Computed values

Compound; Space group; System; Method; Remark; Result
clean TiN(100) surface; -; "surface Ti atom (bonded to 5 N; 0.2 Å below the surface's top heavy atom; one of 13 alike)"; r2SCAN on r2SCAN+rVV10 geometries; -; "Bader charge of Ti (ground state) 1.81 e; Bader charge of Ti (with the core hole, counting its charge) 1.44 e"
clean C54-TiSi2(001); -; "surface Ti atom (bonded to 8 Si, and to Cl of the adsorbate; level with the adsorbate-free surface's top heavy atom; one of 2 alike) beside reacted TiCl4 (split into Cl3Ti (on Si and Ti) and Cl (on Ti)), at a coverage of 0.64/nm²"; r2SCAN on r2SCAN+rVV10 geometries; "the thin slab distorts; the surface is metastable, as it has a lower form; other products may be lower"; "Bader charge of Ti (ground state) 1.32 e; Bader charge of Ti (with the core hole, counting its charge) 0.92 e; range of the initial-state Ti 2p3/2 shifts over the like atoms (highest less lowest) 0.07 eV"
isolated Ti atom on a suspended pristine GaSe monolayer; -; in its adsorbed configuration; r2SCAN+rVV10; -; "Bader charge of Ti 0.69 e; Hirshfeld moment of Ti 2.89 μB; net spin moment 4 μB; shortest Ti-Se distance 2.78 Å"
Rh; Fm-3m; Ti on Rh's site at the intrinsic stacking fault on (111); r²SCAN; -; "Bader charge of Ti (on the site nearest the fault plane) 1.54 e; distance from Ti to its nearest atom (on the site nearest the fault plane) 2.655 Å; Bader charge of Ti (far from the fault) 1.55 e; distance from Ti to its nearest atom (far from the fault) 2.669 Å; relaxation volume (far from the fault) 1.0 Å³"
one Ti atom on free-standing monolayer 1H-MoSe2 with one Se vacancy in the upper face; -; where it lands from above; r2SCAN+rVV10; -; "Bader charge of Ti 1.13 e; Hirshfeld moment of Ti 0.00 μB; net spin moment 0 μB; shortest Ti-Mo distance 2.59 Å"
C; Fd-3m; substitutional Ti on the C site at the (111) intrinsic stacking fault, q = 0; r2SCAN (VASP); -; "Bader charge of Ti (on the site nearest the fault plane) 1.6 e; shortest Ti-C distance (on the site nearest the fault plane) 1.849 Å; displacement of Ti off its site (on the site nearest the fault plane) 0.03 Å; Bader charge of Ti (far from the fault) 1.6 e; shortest Ti-C distance (far from the fault) 1.833 Å; displacement of Ti off its site (far from the fault) 0.03 Å"
hydroxylated anatase TiO2(001), with 4.7 terminal OH per nm²; -; "Ti atom (in Cl3Ti; bonded to 3 Cl, and to 2 O of the surface) of the adsorbed product of the step O-H* + TiCl4 → O-TiCl3* + HCl, coverage 0.78 per nm²"; r2SCAN on r2SCAN+rVV10 geometries; "the real surface's full reconstruction is left out; the product may have lower forms; less sure, as electrons probably drifted into a level that the hole pulls down"; "Bader charge of Ti (with the core hole, counting its charge) 1.89 e; adsorbate's gain of Bader electrons with the core hole (which overstates the charge transfer) 0.52"
m-HfO2; -; Ti_Hf-V_O, charge +2, on the O site with 3 Hf at 2.04 to 2.14 Å, atom: Ti with 6 O at 1.90 to 2.24 Å, part of the defect; r²SCAN; -; Bader charge of Ti (ground state) 2.28 e
O(2×2)/Ru(0001) surface with hcp-site O at 1/4 ML coverage; -; "Ti atom (in C6H18N3Ti; bonded to 3 N, and to 2 O of the surface) of the adsorbed product of the step Ti(NMe2)4 → Ti(NMe2)3* + NMe2*, at a coverage of 0.99/nm²"; r2SCAN on r2SCAN+rVV10 geometries; the product may have lower forms; "Bader charge of Ti (ground state) 2.06 e; Bader charge of Ti (with the core hole, counting its charge) 1.73 e; adsorbate's gain of Bader electrons with the core hole (which overstates the charge transfer) 1.05"
Ti_i in amorphous Ta4N; -; relaxed from the largest voids, site-averaged; r²SCAN; a learned potential made the glass; "Bader charge of Ti (at rest) 1.06 e; Bader volume of Ti (at rest) 10.4 Å³; magnetic moment of Ti (at rest) 0.0 μB; distance from Ti to its nearest atom (at rest) 2.20 Å"
isolated Ti atom on suspended single-layer h-BN containing a V_B, strained 4% biaxially in tension; -; in its adsorbed configuration; r2SCAN+rVV10; -; "Bader charge of Ti 1.62 e; Hirshfeld moment of Ti 0.94 μB; net spin moment 1 μB; shortest Ti-N distance 1.87 Å"
one Ti atom on free-standing monolayer 1H-MoS2 with Nb in place of one Mo; -; where it lands; r2SCAN+rVV10; -; "Bader charge of Ti 1.18 e; Hirshfeld moment of Ti 2.14 μB; net spin moment 3 μB; shortest Ti-S distance 2.41 Å; shortest Ti-Nb distance 3.04 Å"
α-cristobalite SiO2(101) with 4.9 single silanols per nm²; -; Ti atom (bonded to 4 O, and to O of the surface) of intact adsorbed Ti(OEt)4, coverage 0.61 per nm²; r2SCAN on r2SCAN+rVV10 geometries; -; "Bader charge of Ti (ground state) 2.23 e; Bader charge of Ti (with the core hole, counting its charge) 2.02 e; adsorbate's gain of Bader electrons with the core hole (which overstates the charge transfer) 0.10"
GaAs; F-43m; Ti substituting for Ga at the (111) coherent twin boundary, rotational twin, charge state +1; r2SCAN (VASP); -; "Bader charge of Ti (on the site nearest the fault plane) 1.5 e; shortest Ti-As distance (on the site nearest the fault plane) 2.468 Å; displacement of Ti off its site (on the site nearest the fault plane) 0.02 Å; Bader charge of Ti (far from the fault) 1.5 e; shortest Ti-As distance (far from the fault) 2.477 Å; displacement of Ti off its site (far from the fault) 0.00 Å"
Ti_i in amorphous Ti35Al15N50; -; relaxed from the largest voids, site-averaged; r²SCAN; a learned potential made the glass; "Bader charge of Ti (at the easiest hop's saddle) 1.76 e; Bader volume of Ti (at the easiest hop's saddle) 9.6 Å³; magnetic moment of Ti (at the easiest hop's saddle) 0.1 μB; distance from Ti to its nearest atom (at the easiest hop's saddle) 1.93 Å"
clean Mo(110); -; Ti atom (bonded to 4 N, and to Mo of the surface) of intact adsorbed Ti(NMe2)4, at a coverage of 0.89/nm²; r2SCAN on r2SCAN+rVV10 geometries; -; "Bader charge of Ti (ground state) 1.82 e; Bader charge of Ti (with the core hole, counting its charge) 1.43 e; adsorbate's gain of Bader electrons with the core hole (which overstates the charge transfer) 1.15"
Ti_i in amorphous TiN; -; relaxed from the largest voids, site-averaged; r²SCAN; a learned potential made the glass; "Bader charge of Ti (at rest) 1.54 e; Bader volume of Ti (at rest) 9.2 Å³; magnetic moment of Ti (at rest) 0.0 μB; distance from Ti to its nearest atom (at rest) 1.96 Å"
TiN(001)–amorphous HfO2–TiN(001) junction with O added at an areal density of 5.2 nm⁻²; -; "Ti atom (bonded to 5 N at 1.94 to 2.12 Å; 4.1 Å from the defect's centre; 0.3 Å into the electrode from the electrode's outer plane) at H on O's site (2.6 Å into the amorphous HfO2 from the electrode's outer plane) in a stack"; r²SCAN; "one small model of the interface; the stack has a lower, rebuilt form; atoms move off their sites"; Bader charge of Ti (ground state) 1.89 e
gaseous (cyclopentadienyl)tris(dimethylamido)titanium (TiCp(NMe2)3); -; Ti atom (bonded to 3 N and 5 C), single molecule in vacuum; r2SCAN on r2SCAN+rVV10 geometries; -; "Bader charge of Ti (ground state) 1.97 e; Bader charge of Ti (with the core hole, counting its charge) 1.67 e"
bare W(110); -; "Ti atom (in Cl2Ti; bonded to 2 Cl, and to 4 W of the surface) of reacted TiCl4 (split into Cl2Ti (on W) and 2 × Cl (on W)), coverage 0.88 per nm²"; r2SCAN on r2SCAN+rVV10 geometries; other products may be lower; "Bader charge of Ti (ground state) 1.32 e; Bader charge of Ti (with the core hole, counting its charge) 0.94 e; adsorbate's gain of Bader electrons with the core hole (which overstates the charge transfer) 1.29"
single Ti atom on freestanding 1H-WSe2 monolayer with one Se vacancy in the top Se layer; -; as-landed position, atom supplied from below; r2SCAN+rVV10; -; "Bader charge of Ti 1.19 e; Hirshfeld moment of Ti 1.92 μB; net spin moment 2 μB; shortest Ti-Se distance 2.45 Å; shortest Ti-W distance 3.18 Å"
Ti_i in amorphous Ta50N32O18; -; relaxed from the largest voids, site-averaged; r²SCAN; a learned potential made the glass; "Bader charge of Ti (at rest) 1.74 e; Bader volume of Ti (at rest) 9.3 Å³; magnetic moment of Ti (at rest) 0.0 μB; distance from Ti to its nearest atom (at rest) 1.89 Å"
TaC; Fm-3m; Ti on Ta's site; r²SCAN; -; "Bader charge of Ti 1.75 e; magnetic moment of Ti 0.0 μB; relaxation volume -1.7 Å³; shortest Ti-C distance 2.22 Å"
TaSi2; P6222; interstitial Ti; r²SCAN; -; "Bader charge of Ti 0.91 e; magnetic moment of Ti 0.0 μB; relaxation volume 20.8 Å³; shortest Ti-Si distance 2.29 Å; shortest Ti-Ta distance 2.55 Å"
Ti_i in amorphous Ta2N; -; relaxed from the largest voids, site-averaged; r²SCAN; a learned potential made the glass; "Bader charge of Ti (at the easiest hop's saddle) 1.30 e; Bader volume of Ti (at the easiest hop's saddle) 10.2 Å³; magnetic moment of Ti (at the easiest hop's saddle) 0.0 μB; distance from Ti to its nearest atom (at the easiest hop's saddle) 1.95 Å"
lone titanium atom on a free-standing one-layer 1T-PtS2 membrane with two S vacancies, one in each face and as near each other as possible; -; in its adsorbed configuration; r2SCAN+rVV10; -; "Bader charge of Ti 1.51 e; Hirshfeld moment of Ti 0.00 μB; net spin moment 0 μB; shortest Ti-Pt distance 2.36 Å"
amorphous HfO2 between Ti3AlC(001) electrodes; -; "Ti atom (bonded to 1 O at 1.95 Å, 1 C at 2.06 Å and 4 Al at 2.79 to 3.04 Å; in the electrode's outer plane) in a stack"; r²SCAN; "one small model of the interface; the stack's own moments are left out"; Bader charge of Ti (ground state) 1.22 e
bare tetragonal SrTiO3(001), SrO-ended; -; "surface Ti atom (bonded to 6 O; 1.9 Å below the surface's top heavy atom; one of 8 alike)"; r2SCAN on r2SCAN+rVV10 geometries; the real surface's full reconstruction is left out; "Bader charge of Ti (ground state) 2.28 e; Bader charge of Ti (with the core hole, counting its charge) 2.06 e"